Simulation summary

formula, symmetry, experimental value, functional, bulk modulus K [GPa]
ordered Mg0.5Cd0.5SiAs2, #82, -, PET-OMAD-S (machine-learned potential), 63
SnHfScN, #164, -, PET-OMAD-S (machine-learned potential), 125
AlRhF6, R-3, -, PET-MAD-S 1.6+D3(BJ) (machine-learned potential), 57
CsLaTl2I6, R3, -, DFT (PBEsol), 10
PdLi5, #189, -, HSE06 hybrid DFT, 26
B1 CsI, -, "CsI (CsCl type, Pm-3m): bulk modulus = 12.6 GPa (286 K, adiabatic, from single-crystal constants, ultrasonic pulse)", r2SCAN meta-GGA, 10
Sn2Pd, #225, -, DFT-LDA, 101
ordered In0.2Ga0.4Al0.4As, #160, -, DFT (PBEsol), 67
TiSe2Cl2, #2, -, PET-OMAD-S+D3(BJ) (machine-learned potential), 35
ordered Ca0.5Sr0.5F, #166, -, HSE06 hybrid DFT, 40
Sn2Sc2La2N, #139, -, HSE06 hybrid DFT, 78
Hf2ZnIn, P4/mmm, -, PET-MAD-S 1.6 (machine-learned potential), 98